Simulation summary

With PBEsol, we obtain for ZrAuAg intermetallic in I4mm, tetragonal a mean atomic volume of 18.3 Å^3/atom.

Calculations on Nb<sub>4</sub>Ni intermetallic in Fmmm, orthorhombic with vdW-DF2 yield a mean atomic volume of 17.7 Å^3/atom.

With r²SCAN, we obtain for the zirconium ruthenium silicide Zr<sub>2</sub>RuSi<sub>2</sub> in Immm, orthorhombic (ε_[001] = +1%, uniaxial) a mean atomic volume of 16.8 Å^3/atom.

Calculations on InAgGeSe<sub>4</sub> in I-4, tetragonal (ε_[001] = +0.5%, uniaxial) with r²SCAN yield a mean atomic volume of 26.7 Å^3/atom.

Calculations on Mg<sub>2</sub>PtPd intermetallic in P4/mmm, tetragonal with SCAN yield a mean atomic volume of 15.1 Å^3/atom.

With WC, we obtain for Y<sub>2</sub>AsO<sub>2</sub> in I4/mmm, tetragonal a mean atomic volume of 17.8 Å^3/atom.

Calculations on ScGeIO<sub>6</sub> in P312, trigonal with WC (remark: doubtful: it relaxed to a cell whose proportions differ from the given one's by over 8%) yield a mean atomic volume of 11.5 Å^3/atom.

With MACE-MPA-0 (machine-learned potential), we obtain for NbTaSrCa<sub>3</sub>O<sub>9</sub> in P3m1, trigonal a mean atomic volume of 15.8 Å^3/atom.

With PET-OMat-S (machine-learned potential), we obtain for gamma'-molybdenum monocarbide in P6<sub>3</sub>/mmc, hexagonal (P = 12 GPa) a mean atomic volume of 10.1 Å^3/atom.

With HSE06+D3(BJ), we obtain for ordered AlTe<sub>0.75</sub>S<sub>0.25</sub> in Cm, monoclinic a mean atomic volume of 27.4 Å^3/atom.

With PBEsol, we obtain for Mg<sub>4</sub>N<sub>2</sub>Se in Cmcm, orthorhombic a mean atomic volume of 14.0 Å^3/atom.

With PET-OMAD-S (machine-learned potential), we obtain for W<sub>2</sub>Nb intermetallic in Cmcm, orthorhombic ((100) biaxial strain, ε = +2.4%) a mean atomic volume of 16.7 Å^3/atom.